{"compound": "C_O with added H near the a-Al2O3/a-InGaZn4O7 interface", "system": "1.9 Å deep in a-InGaZn4O7, measured from interface 1", "method": "TASK", "remark": "one site in one model; a metastable level in HSE06; the glass itself may hold the carrier; the passivant doesn't stay bonded at the defect; includes a wider rearrangement of the stack; an unsure charge correction; the same calculation in HSE06 missed its lab check", "thermodynamic transition level ε(+7/+5) relative to the valence band maximum of amorphous InGaZn4O7 [eV]": 1.75}
{"compound": "the first transition state in the aqueous cleavage of the Si-N bond of Si(OSi(OH)3)(OH)2-NHSiH3 (a cluster model of nitride with silica on it) by H2F3⁻", "system": "3 further explicit waters, etchant at 1 mol/L, associative path; at this point: Si-F forms", "method": "B3LYP-D4/C-PCM", "d(Si–N) for the bond to the leaving group [angstrom]": 1.844, "magnitude of the unstable-mode frequency [1/cm]": 136, "bond-forming Si–F distance [angstrom]": 2.465, "angle θ between the incipient bond and the bond to the leaving group (LG) [degrees]": 171}
{"compound": "CH3CH(CH3)OH* → CH3CH(CH2)OH* + H* on Ru(0001) precovered with 11.8 F/nm²", "system": "lateral cell area: 1.02 nm²", "method": "harmonic transition-state theory on rev-vdW-DF2", "remark": "this method missed its lab check on clean surfaces' barriers; the barrier may be too high, as the path starts above the reactants' lowest state; any barrier to entering the layer is left out; may be too fast, as any rise to the separated fragments isn't counted", "log10 of the probability of reaction per impinging gas molecule at 300 °C, provided the layer does not block it": -4.0}
{"compound": "scandium trialuminide", "space_group": "Pm-3m", "system": "L1₂ structure, superimposed hydrostatic pressure of 8 GPa, [111] tension, other stresses relaxed, stress and strain relative to the pressurized cell", "method": "r2SCAN", "transverse strain perpendicular to the loading direction and to [1-10] at 30% tensile strain [%]": -2.2, "transverse strain perpendicular to the loading direction and to [1-10] at 32.5% tensile strain [%]": -2.3, "transverse strain perpendicular to the loading direction and to [1-10] at 35% tensile strain [%]": -2.3}
{"compound": "hydroxylated monoclinic HfO2(-111), with 2.3 terminal OH and 2.3 bridging OH per nm²", "system": "band of the wag of H bonded to Hf and Si (mixed with the bend of OH bonded to two Hf; the lower in wavenumber of 2 such; one mode per cell) at the reacting site after the step O-H* + SiH3(NSi2H6) → O-SiH3* + disilazane, 1.3 nm² cell", "method": "PBEsol", "remark": "such values missed their lab check in r2SCAN+rVV10; the product may have lower forms", "harmonic vibrational frequency [1/cm]": 815}
{"compound": "single phosphorus atom on the (110) face of rhodium", "method": "r2SCAN+rVV10", "remark": "this method missed its lab check on barriers; the slab's magnetism may be an artefact", "activation energy for adatom hopping along the easiest direction [eV]": 0.270, "E_a for hopping along the second-fastest diffusion direction [eV]": 1.139}
{"compound": "β-Si3N4(10-10) with 4.5 NH2 and 4.5 NH per nm²", "system": "O atom (in O2; bonded to O; accepting an H bond from N) of reacted O3 (split into H2NO (with NH2 from the slab, with no bond to the surface) and O2 (on Si)), coverage 0.76 per nm²", "method": "r2SCAN on r2SCAN+rVV10 geometries", "remark": "other products may be lower; less sure, as electrons probably drifted into a level that the hole pulls down", "Bader charge of O with the core hole (hole charge included) [e]": -0.16, "increase in the adsorbate's Bader electron population with the core hole (an overestimate of the charge transfer)": 0.56}
{"compound": "the Si adatom on Si-terminated C49 TiSi2(110)", "system": "top atoms shifted to the lowest form found in the cut's own cell", "method": "PBEsol", "remark": "the same calculation in r2SCAN missed its lab check on pure metals' adatoms; its lowest form is Si vacancy plus 2 × Si adatom; a lower path may exist; may depend on the cell's size; may include the magnetism of the slab's underside; this form of the face wouldn't be stable in equilibrium", "E_m (∥ [001]) [eV]": 0.97, "migration energy barrier E_m along [001] with respect to the path's lowest metastable configuration [eV]": 0.12, "transition state energy E_TS along [001] with the unreconstructed defect as the energy zero [eV]": 0.83, "migration barrier across [001] [eV]": 1.27, "E_m across [001] (from the lowest metastable state on the path) [eV]": 1.23, "E_TS − E(unreconstructed defect) for migration across [001] [eV]": 1.13}